Calculated properties

When a Sb dopant on a Zr site in m-ZrO₂ (charge 0, spin 1/2, about C1 symmetry, nucleus: Zr with 7 O at 2.05 to 2.28 Å, 3.89 Å from the atom with the most spin) is calculated with PBEsol on HSE06 geometries (remark: this charge is never the stable one; the isotropic part is numerically unsure by about 3 MHz; the isotropic part lacks core polarization), the isotropic hyperfine parameter a for zirconium-91 is -4.53 MHz.